Calculated properties

pristine am-InGaZnO4 surface, surface Zn atom (bonded to 3 O, and to N of the adsorbate; 1.5 Å below the adsorbate-free surface's top heavy atom; one of 2 alike) beside intact adsorbed SiMe2(NMe2)2, coverage 0.86 per nm² by r²SCAN on r²SCAN+rVV10 geometries (remark: one small patch, and a learned potential made the glass) → ground-state partial charge on Zn from Bader analysis 1.27 e, Bader charge on Zn in the core-hole state, including the charge of the hole 1.84 e, range (max − min) of Zn 2p3/2 shifts over like atoms in the initial-state approximation 0.15 eV
fluorinated wurtzite ZnO(10-10), with 11.9 F per nm², surface Zn atom (bonded to 3 O, and to Cl of the adsorbate; 2.6 Å below the adsorbate-free surface's top heavy atom) beside reacted MoO2Cl2 (split into ClMoO2 (on F, O and Zn) and Cl (on Zn)), coverage 0.75 per nm² by r²SCAN on r²SCAN+rVV10 geometries (remark: the surface is metastable, as it has a lower form; other products may be lower) → ground-state partial charge on Zn from Bader analysis 1.25 e, Bader charge on Zn in the core-hole state, including the charge of the hole 1.82 e